Computed values

| Compound | Symmetry | System | Theory | Result |
|---|---|---|---|---|
| tetragonal Pb4HgPt | I422 | (100) face, 7.6 Å thick layer | PBE | work function 3.8 eV |
| orthorhombic NaSi2N3 | Cmc21 | (110) face, 14.3 Å thick layer | PBEsol | surface energy 1.5 J/m2 |